Simulation summary

compound	symmetry	case	method	result
SnGeTe2	No. 31	at p = 4 GPa	rev-vdW-DF2	a-axis lattice constant 4.197 Å; lattice constant b 11.55 Å; length of lattice vector c 4.442 Å; density 6.889 g/cm³; mean nearest-neighbor separation 2.865 Å
Mg2CdZnSe4	P4mm	-	PBE+D2	ΔE_f -0.78 eV/atom
NbVN2	Pmm2	-0.8% biaxial strain in the (001) plane	GGA-PBE	distance from nitrogen to the furthest atom in its first coordination sphere 2.189 Å; out-of-plane strain normal to (001) 0.428 %
HfVN2	No. 59	Pmm2 atomic arrangement with 50% mixed pairs	SevenNet-l3i5 (machine-learned potential)	E − E(P-6m2 ordering) 19.44 meV per atom